Computed values

[DD-PBE0] N occupying the oxygen site in a-InGaZnO4, former O site (originally 3 × Zn at 1.92/1.95/2.22 Å, 1 × In at 2.09 Å) (remark: a learned potential made the glass; not checked against measurements, and a related check on crystals missed; one site in one model): reaction energy of filling the O vacancy (negative if favourable) (from ½N2, charge 0 when empty and -1 when filled, Fermi level at the conduction band minimum) = 0.41 eV, reaction energy of filling the O vacancy (negative if favourable) (from ½N2, charge +2 when empty and -1 when filled, Fermi level at the conduction band minimum) = -0.80 eV
[r2SCAN] N occupying the oxygen site in a-Ga2O3, O site, originally CN = 3 with r(O–Ga) = 1.83, 1.91, 1.92 Å (remark: a learned potential made the glass; not checked against measurements, and a related check on crystals missed; one site in one model): reaction energy of filling the O vacancy (negative if favourable) (from ½N2, charge 0 when empty and -1 when filled, Fermi level at the conduction band minimum) = -1.00 eV, reaction energy of filling the O vacancy (negative if favourable) (from ½N2, charge +2 when empty and -1 when filled, Fermi level at the conduction band minimum) = -1.80 eV
[HISS] O-site Cl dopant in amorphous InGaZnO (In/Ga/Zn = 3/1/1), at the oxygen site bound to gallium at 1.85 and 1.95 Å and to indium at 2.16 Å before defect formation (remark: a learned potential made the glass; not checked against measurements; one site in one model): reaction energy of filling the O vacancy (negative if favourable) (from ½Cl2, charge 0 when empty and +1 when filled, Fermi level at the conduction band minimum) = -2.94 eV, reaction energy of filling the O vacancy (negative if favourable) (from ½Cl2, charge +2 when empty and +1 when filled, Fermi level at the conduction band minimum) = -0.89 eV
[HISS] F-doped amorphous In-Zn-O (one F_O, In:Zn = 1:2), at an O site originally bonded to Zn at 1.95 Å, In at 2.15 Å, In at 2.23 Å, Zn at 2.46 Å, In at 2.48 Å (remark: a learned potential made the glass; not checked against measurements; one site in one model): reaction energy of filling the O vacancy (negative if favourable) (from ½F2, charge 0 when empty and +1 when filled, Fermi level at the conduction band minimum) = -5.14 eV, reaction energy of filling the O vacancy (negative if favourable) (from ½F2, charge +2 when empty and +1 when filled, Fermi level at the conduction band minimum) = -3.87 eV
[r2SCAN] O-site N dopant in amorphous InGaZnO (In/Ga/Zn = 10/1/1), first shell of the O site before the defect is introduced: Zn at 2.03 Å, In at 2.13, 2.16 and 2.37 Å (remark: a learned potential made the glass; not checked against measurements, and a related check on crystals missed; one site in one model): reaction energy of filling the O vacancy (negative if favourable) (from ½N2, charge 0 when empty and -1 when filled, Fermi level at the conduction band minimum) = 0.95 eV, reaction energy of filling the O vacancy (negative if favourable) (from ½N2, charge +2 when empty and -1 when filled, Fermi level at the conduction band minimum) = 1.66 eV
[HSE06] N-doped amorphous In-Ga-O (one N_O, In:Ga = 1:2), mean over 3 sites with 3 Ga around the replaced O (remark: a learned potential made the glass; not checked against measurements, and a related check on crystals missed): reaction energy of filling the O vacancy (negative if favourable) (from ½N2, charge 0 when empty and -1 when filled, Fermi level at the conduction band minimum) = -0.62 eV, reaction energy of filling the O vacancy (negative if favourable) (from ½N2, charge +2 when empty and -1 when filled, Fermi level at the conduction band minimum) = -0.46 eV
[HSE06 (relaxed in HSE06)] O-site F dopant in amorphous InGaZnO (In/Ga/Zn = 1/1/2), at the oxygen site bound to gallium at 1.80 and 1.88 Å and to zinc at 1.96 Å before defect formation (remark: a learned potential made the glass; not checked against measurements; one site in one model): reaction energy of filling the O vacancy (negative if favourable) (from ½F2, charge 0 when empty and +1 when filled, Fermi level at the conduction band minimum) = -3.88 eV, reaction energy of filling the O vacancy (negative if favourable) (from ½F2, charge +2 when empty and +1 when filled, Fermi level at the conduction band minimum) = -4.04 eV
[HSE06 (relaxed in HSE06)] F-doped amorphous In-Zn-O (one F_O, In:Zn = 1:1), original O-site coordination: 1 Zn + 2 In at 1.95, 2.05 and 2.11 Å, respectively (remark: a learned potential made the glass; not checked against measurements; one site in one model): reaction energy of filling the O vacancy (negative if favourable) (from ½F2, charge 0 when empty and +1 when filled, Fermi level at the conduction band minimum) = -4.36 eV, reaction energy of filling the O vacancy (negative if favourable) (from ½F2, charge +2 when empty and +1 when filled, Fermi level at the conduction band minimum) = -4.39 eV
[HSE06 (relaxed in HSE06)] N on O's site in amorphous Ga-Zn oxide (Ga:Zn = 2:1), at an O site originally bonded to Ga at 1.87 Å, Ga at 1.90 Å, Ga at 1.94 Å (remark: a learned potential made the glass; not checked against measurements, and a related check on crystals missed; one site in one model): reaction energy of filling the O vacancy (negative if favourable) (from ½N2, charge 0 when empty and -1 when filled, Fermi level at the conduction band minimum) = -1.45 eV, reaction energy of filling the O vacancy (negative if favourable) (from ½N2, charge +2 when empty and -1 when filled, Fermi level at the conduction band minimum) = -2.81 eV
[DD-PBE0] F-doped amorphous In-Zn-O (one F_O, In:Zn = 5:1), on a fourfold-coordinated O site with Zn (1.97, 2.01 Å) and In (2.16, 2.18 Å) neighbors in the defect-free host (remark: a learned potential made the glass; not checked against measurements; one site in one model): reaction energy of filling the O vacancy (negative if favourable) (from ½F2, charge 0 when empty and +1 when filled, Fermi level at the conduction band minimum) = -5.17 eV, reaction energy of filling the O vacancy (negative if favourable) (from ½F2, charge +2 when empty and +1 when filled, Fermi level at the conduction band minimum) = -4.45 eV
[HISS] N on O's site in amorphous Ga-Zn oxide (Ga:Zn = 1:1), at an O site originally bonded to Ga at 1.80 Å, Ga at 1.83 Å, Zn at 1.95 Å (remark: a learned potential made the glass; not checked against measurements, and a related check on crystals missed; one site in one model): reaction energy of filling the O vacancy (negative if favourable) (from ½N2, charge 0 when empty and -1 when filled, Fermi level at the conduction band minimum) = -0.28 eV, reaction energy of filling the O vacancy (negative if favourable) (from ½N2, charge +2 when empty and -1 when filled, Fermi level at the conduction band minimum) = -2.37 eV
[HSE06] N on O's site in amorphous In-Ga-Zn oxide (In:Ga:Zn = 4:2:3), at an O site originally bonded to Ga at 1.82 Å, Zn at 1.97 Å, Zn at 2.02 Å, In at 2.26 Å (remark: a learned potential made the glass; not checked against measurements, and a related check on crystals missed; one site in one model): reaction energy of filling the O vacancy (negative if favourable) (from ½N2, charge 0 when empty and -1 when filled, Fermi level at the conduction band minimum) = 0.50 eV, reaction energy of filling the O vacancy (negative if favourable) (from ½N2, charge +2 when empty and -1 when filled, Fermi level at the conduction band minimum) = 0.98 eV
[HISS] N on O's site in amorphous In-Ga oxide (In:Ga = 2:1), mean over sites (remark: a learned potential made the glass; not checked against measurements, and a related check on crystals missed; the sites that gave a value needn't be typical): reaction energy of filling the O vacancy (negative if favourable) (from ½N2, charge 0 when empty and -1 when filled, Fermi level at the conduction band minimum) = -0.11 eV, reaction energy of filling the O vacancy (negative if favourable) (from ½N2, charge +2 when empty and -1 when filled, Fermi level at the conduction band minimum) = -0.18 eV
[HSE06] N on O's site in amorphous In-Ga-Zn oxide (In:Ga:Zn = 2:3:1), at an O site originally bonded to Ga at 1.91 Å, Zn at 1.95 Å, Zn at 1.98 Å, In at 2.20 Å (remark: a learned potential made the glass; not checked against measurements, and a related check on crystals missed; one site in one model): reaction energy of filling the O vacancy (negative if favourable) (from ½N2, charge 0 when empty and -1 when filled, Fermi level at the conduction band minimum) = -0.22 eV, reaction energy of filling the O vacancy (negative if favourable) (from ½N2, charge +2 when empty and -1 when filled, Fermi level at the conduction band minimum) = -1.19 eV
[DD-PBE0] Cl-doped amorphous In-Zn-O (one Cl_O, In:Zn = 2:1), on a fourfold-coordinated O site with In neighbors at 2.05, 2.10, 2.20 and 2.34 Å in the defect-free host (remark: a learned potential made the glass; not checked against measurements; one site in one model; includes a lasting rearrangement of the glass): reaction energy of filling the O vacancy (negative if favourable) (from ½Cl2, charge 0 when empty and +1 when filled, Fermi level at the conduction band minimum) = -1.83 eV, reaction energy of filling the O vacancy (negative if favourable) (from ½Cl2, charge +2 when empty and +1 when filled, Fermi level at the conduction band minimum) = -0.70 eV
[HISS] Cl-doped amorphous In-Zn-O (one Cl_O, In:Zn = 1:5), on a fourfold-coordinated O site with Zn neighbors at 1.94, 1.94, 2.03 and 2.14 Å in the defect-free host (remark: a learned potential made the glass; not checked against measurements; one site in one model): reaction energy of filling the O vacancy (negative if favourable) (from ½Cl2, charge 0 when empty and +1 when filled, Fermi level at the conduction band minimum) = -2.64 eV, reaction energy of filling the O vacancy (negative if favourable) (from ½Cl2, charge +2 when empty and +1 when filled, Fermi level at the conduction band minimum) = -2.24 eV